compound; space group; case; method; result
ZrRuIrAl; #216; (1 1 0) facet, film thickness 6.6 Å; vdW-DF3-opt1; work function 4.54 eV
ordered In0.8Ga0.2Te; #71; (0 1 0) facet, film thickness 12.3 Å; PET-MAD-S 1.6 (machine-learned potential); surface energy 0.21 J/m2